PBEsol gives WTa<sub>3</sub> [Cmmm] a N(E) within ~0.2 eV of E<sub>F</sub> of 1.035 states/eV per atom, a ⟨v<sub>F</sub>⟩ of 5.076 10⁵ m/s, a Drude plasma energy ħω_p averaged over directions of 7.699 eV and an orientationally averaged ρλ figure of merit of 5.496 10⁻¹⁶ Ω m².
PBEsol+D3 predicts that Mg<sub>2</sub>B [P-3m1] has a N(E) within ~0.2 eV of E<sub>F</sub> of 0.295 states/eV per atom.
HSE06 predicts that HfTaGaC [P-3m1] has a N(E) within ~0.2 eV of E<sub>F</sub> of 0.237 states/eV per atom.
HSEsol+SOC predicts that BaAuInGe2 [I4mm] (on the lattice of BaAuAlGe2) has a N(E) within ~0.2 eV of E<sub>F</sub> of 0.256 states/eV per atom.
LDA gives MoRhCu<sub>4</sub> [F-43m] a N(E) within ~0.2 eV of E<sub>F</sub> of 0.786 states/eV per atom.
LDA gives Pd<sub>2</sub>AuAgSn [P3m1] a N(E) within ~0.2 eV of E<sub>F</sub> of 0.451 states/eV per atom.
vdW-DF2 predicts that WV<sub>2</sub> [Fd-3m] has a N(E) within ~0.2 eV of E<sub>F</sub> of 0.579 states/eV per atom.
vdW-DF-cx gives PtRhB2 [I-4m2] (at 4.5 GPa) a N(E) within ~0.2 eV of E<sub>F</sub> of 0.497 states/eV per atom and a ⟨v<sub>F</sub>⟩ of 4.595 10⁵ m/s.
LDA predicts that Nb<sub>3</sub>Mo<sub>3</sub>NiAl [Pmm2] has a N(E) within ~0.2 eV of E<sub>F</sub> of 1.198 states/eV per atom.
BLYP+U predicts that CaY<sub>2</sub>InS [P4/mmm] has a N(E) within ~0.2 eV of E<sub>F</sub> of 0.476 states/eV per atom.
r2SCAN-L gives ZrNiCuZn [F-43m] (on the lattice of TiNiCuZn) a N(E) within ~0.2 eV of E<sub>F</sub> of 0.752 states/eV per atom, a ⟨v<sub>F</sub>⟩ of 3.422 10⁵ m/s and a largest atomic spin magnetic moment of 0.001 μB.
WC gives PdPt2Al3 [P4/mmm] (on the lattice of PdNi2Al3) a N(E) within ~0.2 eV of E<sub>F</sub> of 0.298 states/eV per atom.
r2SCAN gives ScPd<sub>2</sub>Ag [P4/mmm] a N(E) within ~0.2 eV of E<sub>F</sub> of 0.384 states/eV per atom and a ⟨v<sub>F</sub>⟩ of 2.460 10⁵ m/s.
r2SCAN-L predicts that CoGeSi [P21/m] has a N(E) within ~0.2 eV of E<sub>F</sub> of 0.305 states/eV per atom.
HSE06 predicts that Zr<sub>4</sub>SiC<sub>2</sub>P [P-6m2] has a N(E) within ~0.2 eV of E<sub>F</sub> of 0.277 states/eV per atom.
LDA predicts that Pb<sub>5</sub>Ge<sub>2</sub>Si<sub>3</sub> [R3m] (on the lattice of Sn5Ge2Si3) (remark: doubtful) has a N(E) within ~0.2 eV of E<sub>F</sub> of 0.339 states/eV per atom.
PBEsol predicts that PtNiSi [P3m1] (+3.6% uniaxial strain along [1-100]) has a N(E) within ~0.2 eV of E<sub>F</sub> of 0.429 states/eV per atom, a Drude plasma energy ħω_p averaged over directions of 5.322 eV, an orientationally averaged ρλ figure of merit of 10.77 10⁻¹⁶ Ω m², an elastic strain energy of 8.607 meV per atom and a uniaxial tensile stress (negative in compression) of 5.451 GPa.
LDA gives CoPdAg<sub>2</sub>In [P3m1] a N(E) within ~0.2 eV of E<sub>F</sub> of 1.353 states/eV per atom, a spin polarisation of the electronic states near the Fermi level of -71.65 % and a largest atomic spin magnetic moment of 1.743 μB.
r2SCAN+SOC predicts that Lu<sub>2</sub>AsBi [R-3m] (+2.4% biaxial strain in the (0001) plane, other dimensions held) has a N(E) within ~0.2 eV of E<sub>F</sub> of 0.142 states/eV per atom, an elastic strain energy of 14.83 meV per atom and a half-trace of the in-plane stress tensor (compression negative) of 3.645 GPa.
PBEsol predicts that Ag<sub>2</sub>RuBr<sub>6</sub> [Fm-3m] (remark: not the ground state) has a N(E) within ~0.2 eV of E<sub>F</sub> of 0.546 states/eV per atom, a spin polarisation of the electronic states near the Fermi level of -36.77 % and a largest atomic spin magnetic moment of 1.133 μB.
HSE06 predicts that Sc<sub>3</sub>Se<sub>2</sub>S<sub>2</sub> [C2/m] (+3% biaxial strain in the (001) plane, other dimensions held) has a N(E) within ~0.2 eV of E<sub>F</sub> of 0.247 states/eV per atom, an elastic strain energy of 18.72 meV per atom and a half-trace of the in-plane stress tensor (compression negative) of 4.389 GPa.
r2SCAN gives KLiBe2Sb2 [P-3m1] (on the lattice of KLiBe2As2) a N(E) within ~0.2 eV of E<sub>F</sub> of 0.072 states/eV per atom.
r2SCAN predicts that CoPtGe [F-43m] (on the lattice of RhPtGe) has a N(E) within ~0.2 eV of E<sub>F</sub> of 0.789 states/eV per atom, a ⟨v<sub>F</sub>⟩ of 4.642 10⁵ m/s, a spin polarisation of the electronic states near the Fermi level of -42.35 % and a largest atomic spin magnetic moment of 1.342 μB.
LAK gives L12 Pd<sub>3</sub>Au [Pm-3m] a N(E) within ~0.2 eV of E<sub>F</sub> of 1.216 states/eV per atom.